Calculations on B₃BeMn₄ (space group Pm) with r²SCAN yield a theoretical density of 6.22 g/cm^3, an energy relative to competing phases of 58 meV per atom, an E_coh of 4.75 eV/atom and a density of states at the Fermi level of 0.35 per eV per atom.
Calculations on MnNbO₆V₂ (space group R3) with r2SCAN+rVV10 yield a theoretical density of 5.31 g/cm^3, an energy relative to competing phases of 21 meV per atom and an E_coh of 6.31 eV/atom.
Calculations on BaSb₂Zn₂ (space group Pnma) with r²SCAN yield a theoretical density of 6.09 g/cm^3, an energy relative to competing phases of -65 meV per atom and an E_coh of 2.69 eV/atom.
Calculations on HfO₁₂Si₃Zr₂ (space group Fddd) with r²SCAN yield a theoretical density of 5.40 g/cm^3, an energy relative to competing phases of 0 meV per atom and an E_coh of 7.09 eV/atom.
With r2SCAN+U, we obtain for FeLu₂Na₂O₅ (space group C2/m) a theoretical density of 6.82 g/cm^3 and an energy relative to competing phases of 35 meV per atom.
Calculations on rhombohedral AlO₃Pr with GGA-PBE yield a theoretical density of 6.50 g/cm^3 and an energy relative to competing phases of -57 meV per atom.
Calculations on AgBa₂O₅Ru (space group P4/mmm) with r²SCAN yield a theoretical density of 6.81 g/cm^3, an energy relative to competing phases of 38 meV per atom and an E_coh of 4.94 eV/atom.
Calculations on ArFeF4 (space group P21/c) with r2SCAN+rVV10 yield a theoretical density of 2.89 g/cm^3, an energy relative to competing phases of 12 meV per atom and an E_coh of 3.27 eV/atom.
Calculations on GeMgNa₂ (space group P6₃/mmc) with GGA-PBE yield a theoretical density of 2.41 g/cm^3, an energy relative to competing phases of -16 meV per atom, an E_coh of 2.01 eV/atom and a density of states at the Fermi level of 0.03 per eV per atom.
In the lab, Be2Hf (P6/mmm) shows a density of 8.322 g/cm³ (X-ray density). With r²SCAN, we obtain for Be₂Hf (space group P6/mmm) (spin polarisation off) a theoretical density of 8.33 g/cm^3, an E_coh of 4.85 eV/atom and a density of states at the Fermi level of 0.49 per eV per atom.
With r²SCAN, we obtain for Pd4Pt3Cu4 (space group R-3m) a theoretical density of 13.70 g/cm^3, an energy relative to competing phases of 19 meV per atom, an E_coh of 4.56 eV/atom and a density of states at the Fermi level of 0.69 per eV per atom.
Calculations on F₁₂Ni₃Sr₂ (space group R-3) with r2SCAN+U yield a theoretical density of 4.33 g/cm^3 and an energy relative to competing phases of 18 meV per atom.
Calculations on PtB3 (space group I4/mmm) with GGA-PBE yield a theoretical density of 9.18 g/cm^3, an E_coh of 5.72 eV/atom and a density of states at the Fermi level of 0.37 per eV per atom.
Calculations on BaMnP₂Ru (space group P4/nmm) with r²SCAN yield a theoretical density of 5.73 g/cm^3, an energy relative to competing phases of 4 meV per atom, an E_coh of 4.73 eV/atom and a density of states at the Fermi level of 0.26 per eV per atom.
Calculations on K2CuFeF6 (space group Fm-3m) with r²SCAN yield a theoretical density of 3.77 g/cm^3 and an energy relative to competing phases of 53 meV per atom.
Calculations on MnNiO₄Sn (space group Imma) with r2SCAN+U yield a theoretical density of 5.80 g/cm^3 and an energy relative to competing phases of 117 meV per atom.